Simulation summary

Formula & System & Functional & Remark & Mean ICOHP of the intact back bonds to O, Ru before the modification (lifted surface Ru bonded to 5 F of the added atoms) [eV] & Mean ICOHP of the intact back bonds to O, Ru after the modification (lifted surface Ru bonded to 5 F of the added atoms) [eV] \\
\hline
F/O/Ru(0001) coadsorption system (15.9 F/nm² added to 1/4 ML of hcp-site O in a 2×2 pattern) & 1.01 nm^2 surface supercell & r2SCAN+rVV10 & a rebuilt layer, which a real surface needn't reach; from a provisional projection & -2.11 & -2.41 \\